{"formula": "Mg-Hf co-doped h-BN-like GaN (8.33% Mg, 8.33% Hf of cation sites), constrained to be planar", "case": "epitaxially strained to the (0001) plane of the wurtzite phase at 0% biaxial strain, single Ga40Mg4Hf4N48 SQS", "xc": "r2SCAN+rVV10", "effective CN of N": 3.2, "mean bond length of nitrogen atoms [Å]": 1.879}
{"formula": "tetragonal (P42/nmc) ZrO2:V,N with V at a cation-site fraction of 3.12% and N at an anion-site fraction of 1.56%", "case": "σ = 0, single SQS configuration, Zr31VO63N", "xc": "r2SCAN+rVV10", "effective CN of N": 1.0, "mean bond length of nitrogen atoms [Å]": 1.698}
{"formula": "layered hexagonal (held flat) GaN with Ca on 8.33% of the cation sites and Nb on 4.17% of the cation sites", "case": "stress-free, one quasi-random Ga42Ca4Nb2N48 cell", "xc": "r2SCAN+rVV10", "effective CN of N": 3.6, "mean bond length of nitrogen atoms [Å]": 1.969}
{"formula": "wurtzite-type GaN with calcium substituted on 16.7% and silicon on 16.7% of the cation sites", "case": "(0001) thin film under 0% biaxial strain, one quasirandom Ga32Ca8Si8N48 supercell", "xc": "r2SCAN+rVV10", "effective CN of N": 3.3, "mean bond length of nitrogen atoms [Å]": 1.905}